a slab model of the orthorhombic Pca21 ZrO₂ (100) surface (free-standing, 6 cation layers) (polar axis c, in-plane lattice relaxed, with areas as cut, bare) was studied in r2SCAN+rVV10 (remark: not checked against measurements; the film left that phase as it relaxed, and what it became depends on the search), where its lower principal in-plane strain from the bulk's lattice (positive if tensile) equals -5.77 %, its higher principal in-plane strain from the bulk's lattice (positive if tensile) equals 7.14 % and its energy gained by relaxing the in-plane lattice equals 107.5 meV per cation.
Within r2SCAN+rVV10, a t-HfO₂ (112) slab in vacuum (P42/nmc, 8 cation layers) (indexed on a 3.6 × 3.6 × 5.2 Å cell, in-plane lattice relaxed, with areas as cut, bare) (remark: not checked against measurements; the film left that phase as it relaxed, and what it became depends on the search) is found to have a lower principal in-plane strain from the bulk's lattice (positive if tensile) of -7.70 %, a higher principal in-plane strain from the bulk's lattice (positive if tensile) of 2.61 % and an energy gained by relaxing the in-plane lattice of 156.0 meV per cation.
Within r2SCAN+rVV10, an unsupported 2-cation-layer Hf₀.₅Zr₀.₅O₂ (1̄11) slab cleaved from the monoclinic P21/c phase (Hf and Zr in alternate planes, in-plane lattice relaxed, with areas as cut, bare) (remark: not checked against measurements) is found to have a lower principal in-plane strain from the bulk's lattice (positive if tensile) of -3.24 %, a higher principal in-plane strain from the bulk's lattice (positive if tensile) of -2.36 % and an energy gained by relaxing the in-plane lattice of 55.0 meV per cation.
Within r2SCAN+rVV10, a free-standing (-201) film of 6 cation layers cut from β (C2/m) Ga2O3 (indexed on a 12.2 × 3.0 × 5.8 Å cell, in-plane lattice relaxed, with areas as cut, bare) (remark: not checked against measurements) is found to have a lower principal in-plane strain from the bulk's lattice (positive if tensile) of 0.78 %, a higher principal in-plane strain from the bulk's lattice (positive if tensile) of 0.97 % and an energy gained by relaxing the in-plane lattice of 3.5 meV per cation.